r2SCAN with HSE06's shift gives amorphous La44Hf28Sr28 oxide (remark: a learned potential made the glass) a calculated Tauc gap of 5.07 eV and a refractive index n at λ = 633 nm of 1.994. r2SCAN with HSE06's shift predicts that amorphous Ta78Hf13Si9 oxide (remark: a learned potential made the glass) has a calculated Tauc gap of 4.80 eV and a refractive index n at λ = 633 nm of 2.015. r2SCAN with HSE06's shift predicts that a-Se₃₉Te₃₇Ge₂₄ (remark: a learned potential made the glass; this method failed a lab check: Tauc gap, between like materials) has a calculated Tauc gap of 1.07 eV. r2SCAN with HSE06's shift predicts that a-GeO₂-ZrO₂-TiO₂-Bi₂O₃ (molar ratio 66:21.6:9.3:3.1) (remark: a learned potential made the glass) has a calculated Tauc gap of 4.78 eV and a refractive index n at λ = 633 nm of 1.861. r2SCAN with HSE06's shift gives a-Se₄₆Ge₃₇As₁₇ (remark: a learned potential made the glass; this method failed a lab check: Tauc gap, between like materials) a calculated Tauc gap of 1.09 eV. r2SCAN with HSE06's shift predicts that a-Se₆₀Ge₃₁Te₉ (remark: a learned potential made the glass; this method failed a lab check: Tauc gap, between like materials) has a calculated Tauc gap of 1.41 eV. r2SCAN with HSE06's shift predicts that amorphous Al40Hf33Sc27 oxide (remark: a learned potential made the glass) has a calculated Tauc gap of 5.73 eV and a refractive index n at λ = 633 nm of 1.948. r2SCAN with HSE06's shift gives amorphous Ge39Se40Te21 (remark: a learned potential made the glass; this method failed a lab check: Tauc gap, between like materials) a calculated Tauc gap of 0.893 eV. r2SCAN with HSE06's shift predicts that amorphous Ge16As9P7Se68 (remark: a learned potential made the glass; this method failed a lab check: Tauc gap, between like materials) has a calculated Tauc gap of 1.64 eV. r2SCAN with HSE06's shift gives amorphous Sn53Ge30In17 oxide (remark: a learned potential made the glass) a calculated Tauc gap of 2.52 eV and a refractive index n at λ = 633 nm of 2.007. r2SCAN with HSE06's shift predicts that a-Ta₂O₅-HfO₂-TiO₂ (molar ratio 56.2:31.2:12.5) (remark: a learned potential made the glass) has a calculated Tauc gap of 4.66 eV and a refractive index n at λ = 633 nm of 2.086. r2SCAN with HSE06's shift predicts that a-La₂O₃-Y₂O₃-BaO (molar ratio 67:16.5:16.5) (remark: a learned potential made the glass) has a calculated Tauc gap of 4.84 eV and a refractive index n at λ = 633 nm of 2.045. r2SCAN with HSE06's shift gives amorphous Si92Mg8 oxynitride with 5% N (remark: a learned potential made the glass) a calculated Tauc gap of 6.92 eV and a refractive index n at λ = 633 nm of 1.505. r2SCAN with HSE06's shift gives amorphous Sb46Ge10Te44 (remark: a learned potential made the glass; this method failed a lab check: Tauc gap, between like materials) a calculated Tauc gap of 0.445 eV. r2SCAN with HSE06's shift predicts that a-TiO₂-La₂O₃-Nb₂O₅ (molar ratio 67.5:17.9:14.6) (remark: a learned potential made the glass) has a calculated Tauc gap of 4.29 eV and a refractive index n at λ = 633 nm of 2.230. r2SCAN with HSE06's shift predicts that a-S₄₂Sb₃₆Ge₂₂ (remark: a learned potential made the glass; this method failed a lab check: Tauc gap, between like materials) has a calculated Tauc gap of 0.677 eV. r2SCAN with HSE06's shift gives amorphous As30Ge30Se40 (remark: a learned potential made the glass; this method failed a lab check: Tauc gap, between like materials) a calculated Tauc gap of 1.10 eV. r2SCAN with HSE06's shift predicts that a-Ta₂O₅-ZrO₂-Al₂O₃-SiO₂ (molar ratio 57.7:29.3:4.9:8.1) (remark: a learned potential made the glass) has a calculated Tauc gap of 4.72 eV and a refractive index n at λ = 633 nm of 2.054. r2SCAN with HSE06's shift gives a-SiO₂-Na₂O-B₂O₃ (molar ratio 70.1:18.2:11.7) (remark: a learned potential made the glass) a calculated Tauc gap of 6.51 eV and a refractive index n at λ = 633 nm of 1.487. r2SCAN with HSE06's shift predicts that a-Si₀.₃₅Hf₀.₃₄La₀.₃₁O₁.₁₄N₀.₄₇ (remark: a learned potential made the glass) has a calculated Tauc gap of 4.04 eV and a refractive index n at λ = 633 nm of 2.078. r2SCAN with HSE06's shift gives a-Te₃₄Sb₃₃Se₃₃ (remark: a learned potential made the glass; this method failed a lab check: Tauc gap, between like materials) a calculated Tauc gap of 0.786 eV. r2SCAN with HSE06's shift gives a-TiO₂-Ta₂O₅-Nb₂O₅ (molar ratio 65.8:19.5:14.8) (remark: a learned potential made the glass) a calculated Tauc gap of 4.19 eV and a refractive index n at λ = 633 nm of 2.244. r2SCAN with HSE06's shift gives a-Ta₂O₅-Y₂O₃ (molar ratio 71:29) (remark: a learned potential made the glass) a calculated Tauc gap of 4.88 eV and a refractive index n at λ = 633 nm of 2.064. r2SCAN with HSE06's shift predicts that a-SiO₂-Na₂O-P₂O₅-B₂O₃ (molar ratio 68.4:13.2:10.5:7.9) (remark: a learned potential made the glass) has a calculated Tauc gap of 6.94 eV and a refractive index n at λ = 633 nm of 1.477. r2SCAN with HSE06's shift gives a-TiO₂-BaO-ZrO₂-HfO₂ (molar ratio 52:25:15:8) (remark: a learned potential made the glass) a calculated Tauc gap of 4.34 eV and a refractive index n at λ = 633 nm of 2.117. r2SCAN with HSE06's shift gives a-Nb₂O₅-ZrO₂-Ta₂O₅ (molar ratio 43.5:47.3:9.2) (remark: a learned potential made the glass) a calculated Tauc gap of 4.36 eV and a refractive index n at λ = 633 nm of 2.136. r2SCAN with HSE06's shift gives a-HfO₂-TiO₂-SiO₂-Ta₂O₅ (molar ratio 62.8:22:10.5:4.7) (remark: a learned potential made the glass) a calculated Tauc gap of 4.31 eV and a refractive index n at λ = 633 nm of 2.099. r2SCAN with HSE06's shift gives amorphous Hf67Sc33 oxynitride with 23% N (remark: a learned potential made the glass) a calculated Tauc gap of 3.83 eV and a refractive index n at λ = 633 nm of 2.260. r2SCAN with HSE06's shift predicts that amorphous Sn58In24Mg18 oxide (remark: a learned potential made the glass) has a calculated Tauc gap of 2.38 eV and a refractive index n at λ = 633 nm of 2.057. r2SCAN with HSE06's shift predicts that amorphous Ta64Zr36 oxide (remark: a learned potential made the glass) has a calculated Tauc gap of 4.74 eV and a refractive index n at λ = 633 nm of 2.146. r2SCAN with HSE06's shift gives a-Si₀.₆₃Al₀.₃₇O₀.₈₁N₀.₆₇ (remark: a learned potential made the glass) a calculated Tauc gap of 5.13 eV and a refractive index n at λ = 633 nm of 1.791. r2SCAN with HSE06's shift gives amorphous Sn53In32Ga15 oxide (remark: a learned potential made the glass) a calculated Tauc gap of 2.27 eV and a refractive index n at λ = 633 nm of 2.062.